First-principles data

| Compound | Symmetry | Method | Remark | net magnetization [μB per atom] |
|---|---|---|---|---|
| AlCuBr$_{4}$ | P$\bar{4}$2c, no. 112 | DFT-r2SCAN | - | 0.0 |
| Na5LuW4O16 | P2/m | DFT-r2SCAN | - | 0.0 |
| CaSiO3 | Cmcm | DFT-r2SCAN | - | 0.0 |
| BaSi$_{2}$ | R3m, no. 160 | DFT-r2SCAN | - | 0.0 |
| IrSc$_{6}$Sb$_{2}$ | P$\bar{6}$2m, no. 189 | DFT-PBE | - | 0.0 |
| BeMg$_{5}$Sr$_{3}$N$_{6}$ | Cmc2$_{1}$, no. 36 | r2SCAN+rVV10 | - | 0.0 |
| Au3OI | R3m | r2SCAN+rVV10 | - | 0.0 |
| AuZn$_{3}$LuSe$_{5}$ | P3m1, no. 156 | r2SCAN+rVV10 | - | 0.0 |
| BiPd$_{5}$RbS$_{2}$ | P4/mmm, no. 123 | r2SCAN+rVV10 | - | 0.0 |
| Bi$_{2}$S$_{3}$ | R$\bar{3}$m, no. 166 | r2SCAN+D4 | - | 0.0 |
| Ti$_{3}$P$_{2}$H$_{2}$ | R$\bar{3}$m, no. 166 | DFT-r2SCAN | the magnetic order is undecided | 0.0 |
| SnICl | Pnma | r2SCAN+rVV10 | - | 0.0 |
| Zn$_{5}$Sr | Pnma, no. 62 | DFT-r2SCAN | - | 0.0 |
| MgLi$_{6}$O$_{4}$ | P4$_{2}$/nmc, no. 137 | DFT-r2SCAN | - | 0.0 |
| AlAgZr | F$\bar{4}$3m, no. 216 | DFT-r2SCAN | - | 0.0 |
| Ca4Ti3O10 | Pbca | DFT-r2SCAN | - | 0.0 |
| Bi$_{2}$ClF$_{5}$ | Cm, no. 8 | optB86b-vdW | - | 0.0 |
| NiLi$_{2}$P | P6$_{3}$/mmc, no. 194 | DFT-PBE | - | 0.0 |
| CaRbI$_{3}$ | Pm$\bar{3}$m, no. 221 | DFT-r2SCAN | - | 0.0 |
| Bi | Fm$\bar{3}$m, no. 225 | DFT-r2SCAN | - | 0.0 |
| NiCs$_{2}$P | P$\bar{6}$m2, no. 187 | r2SCAN+rVV10 | - | 0.0 |
| Al$_{2}$Ru$_{2}$Si | I4/mmm, no. 139 | DFT-r2SCAN | - | 0.0 |
| Zn$_{2}$BeK$_{3}$Sb$_{3}$ | P$\bar{6}$2m, no. 189 | DFT-r2SCAN | - | 0.0 |
| TaSeS | R3m, no. 160 | DFT-r2SCAN | - | 0.2 |
| Cu$_{2}$YbP$_{2}$ | I4/mmm, no. 139 | DFT-r2SCAN | - | 0.0 |
| ZnGeO$_{3}$ ilmenite | - | rev-vdW-DF2 | - | 0.0 |
| NaAlS2 | I-42d | DFT-r2SCAN | - | 0.0 |
| Tc$_{2}$Ti$_{3}$Si$_{3}$C | P6$_{3}$/mcm, no. 193 | DFT-r2SCAN | - | 0.0 |
| La2NIBr2 | Ima2 | DFT-r2SCAN | - | 0.0 |
| Zr6CuTe2 | P-62m | DFT-r2SCAN | - | 0.0 |
| tetragonal MgH$_{2}$ | - | DFT-HSE06 | - | 0.0 |
| B20 RhGe | P213 | DFT-r2SCAN | - | 0.0 |